Calculated properties

The (100) surface of HPbOBr in Pnma (3.6 Å film) was studied in PBEsol, where its electron affinity equals 3.35 eV.
The (001) face of open-framework elemental silicon (Si24) (19.0 Å film with H-terminated surfaces) was studied in r²SCAN, where its electron affinity equals 3.76 eV.
Within PBEsol, the (110) face of caesium hexafluoronickelate(IV) (Cs$_{2}$NiF$_{6}$) in Fm$\bar{3}$m (6.2 Å thick layer) is found to have an electron affinity of 5.63 eV.
Within PBE, a (110)-oriented slab of magnesium monoxide (MgO) (~10 Å thick) is found to have an electron affinity of 2.54 eV.
A sheet of BiSbSeTe2 in C2/m (2 layers) was studied in LDA, where its electron affinity equals 4.73 eV.
Within PBE, the (110) face of B1 lead monoselenide (11.0 Å thick layer) is found to have an electron affinity of 4.35 eV. In the lab, PbSe (Fm-3m) shows an electron affinity of 4.2 eV.
An isolated sheet of ordered GaTe$_{0.5}$Se$_{0.5}$ in Cm (1L) was studied in PBE+D3(BJ) (remark: doubtful), where its electron affinity equals 3.79 eV.
Within PBEsol+D3, the (11$\bar{2}$0) face of 2H-copper indium oxide (8.4 Å thick layer) is found to have an electron affinity of 4.43 eV.
The (11$\bar{2}$0) face of ordered Ga$_{0.5}$Al$_{0.5}$Sb$_{0.5}$As$_{0.5}$ in R3m (6.3 Å thick layer) was studied in HSEsol, where its electron affinity equals 4.73 eV.
The (010) face of GeSiN$_{2}$O in Cc (5.6 Å thick layer) was studied in LDA, where its electron affinity equals 4.58 eV.
Within HSE06@PBE, an isolated sheet of ordered W$_{0.5}$Mo$_{0.5}$O$_{3}$ in Pmc2$_{1}$ (1L) (remark: doubtful) is found to have an electron affinity of 6.47 eV.
The (100) surface of Sr2HfTiO6 in I4/m (8.3 Å film) was studied in LDA, where its electron affinity equals 3.41 eV.
The (10$\bar{1}$0) face of ordered Mg$_{0.5}$Zn$_{0.5}$Se in R$\bar{3}$m (7.7 Å thick layer) was studied in r²SCAN, where its electron affinity equals 4.49 eV.
Within PBE, a (110) film of LiCl (about 7 Å thick, with Ag for the outermost Li) is found to have an electron affinity of 4.02 eV.
Within HSE06@PBE, an isolated sheet of SnSSe in P3m1 (number of layers: 3) (remark: doubtful) is found to have an electron affinity of 5.02 eV.
Within PBE, an isolated sheet of 2H-tungsten(IV) telluride in P6$_{3}$/mmc (number of layers: 2) is found to have an electron affinity of 3.60 eV.
The (11$\bar{2}$0) face of ordered Mg$_{0.5}$Zn$_{0.5}$O in R$\bar{3}$m (9.0 Å thick layer) was studied in PBE, where its electron affinity equals 3.35 eV.
The (11$\bar{2}$0) face of ordered Mg$_{0.5}$Cd$_{0.25}$Zn$_{0.25}$O in P3m1 (6.6 Å thick layer) was studied in HSE06, where its electron affinity equals 3.51 eV.
Within PBE+D3, an isolated sheet of ordered BiSbSe$_{1.5}$Te$_{1.5}$ in Cm (1L) (remark: doubtful) is found to have an electron affinity of 4.55 eV.
The (11$\bar{2}$0) face of AlBAsSb in R3m (3.9 Å thick layer) was studied in PBE, where its electron affinity equals 4.06 eV.
The (11-20) surface of GaAl3P2Sb2 in R3m (4.2 Å film) was studied in PBE, where its electron affinity equals 3.71 eV.
The (100) surface of orthorhombic MgSiN2 in Pna21 (5.3 Å film) was studied in PBE, where its electron affinity equals 2.54 eV.
Within HSE06@PBE, a (010) film of ZrSiN2F2 (about 7 Å thick (on the ordered crystal's own axes)) is found to have an electron affinity of 2.66 eV.
The (111) face of ceria (ceric oxide) in Fm$\bar{3}$m (6.3 Å thick layer) was studied in RPBE, where its electron affinity equals 4.44 eV. When CeO2 (Fm-3m) is measured, the electron affinity is 4 eV (from conduction band minimum versus vacuum).